{"formula": "tetragonal AlFeV", "sg": "No. 107", "xc": "r²SCAN", "mean imaginary part of the interband dielectric function from 800 to 2500 nm": 29}
{"formula": "tetragonal Al2CoPt", "sg": "No. 123", "xc": "r²SCAN", "mean imaginary part of the interband dielectric function from 800 to 2500 nm": 14}